Calculated properties

GFN1-xTB (tight binding) run on AlGaP2 (P-4m2) finished: ΔH_mix relative to AlP (F-43m) and GaP (F-43m) = -46.38 meV atom⁻¹